Computed values

Task: estimate the DFT-r2SCAN result for InAs (remark: the host's gap nearly or wholly closes in this functional).
Answer: stretching force constant between As and In (the 4 nearest In) 5.2 eV/Å²